Simulation summary

Compound & System & Method & Remark & NQCC C_Q for Ga-71 [MHz] \\
\hline
indium gallium oxide (amorphous, 1 In per 5 Ga) & Ga atom (bonded to 4 O at 1.83 to 1.90 Å), undefected host, quenched structure no. 6 & HSE06 on r2SCAN geometries & such values missed their lab check; a learned potential made the glass & 15.6 \\